Computed values

Crystal, System, Theory, Remark, ⁹¹Zr dipolar hyperfine term T (A∥ = a_iso + 2T) [MHz]
m-zirconium(IV) oxide, "niobium–lanthanum defect pair (NbZr–LaZr), charge +1, spin 1/2, about C1 symmetry, nucleus: Zr with 7 O at 2.03 to 2.26 Å, 2.26 Å from the atom with the most spin", DD-PBE0 on HSE06 geometries, "a lower, rearranged state exists; the isotropic part lacks core polarization", 0.19